Computed values

Calculations on Gd on In's site in ZnInGaO4 (R3m) with r²SCAN with HSE06 band edges (remark: a further charge may be stable) yield an only stable charge of 0.00 e.